First-principles data

| Formula | Space group | Method | Atomic volume [Å^3/atom] |
|---|---|---|---|
| Al4 As1 Bi3 | #115 | PET-MAD-S 1.6 (machine-learned potential) | 29.8 |